First-principles data

Calculations on an interstitial O2 molecule in amorphous InGaZnO4 (cooled at 270 K/ps) (mean over sites beside voids) with HSE06 + transition-state theory with r2SCAN prefactors (remark: a learned potential made the glass; not checked against measurements; it may sooner change its charge at most sites; a lower hop is often missed; one hop doesn't show how mobile it is) yield a common logarithm of the O2 jump rate over the lowest barrier, per second, 100 °C, charge state 0 of -9.8, a common logarithm of the O2 jump rate over the lowest barrier, per second, 250 °C, charge state 0 of -3.6 and a common logarithm of the O2 jump rate over the lowest barrier, per second, 400 °C, charge state 0 of -0.1.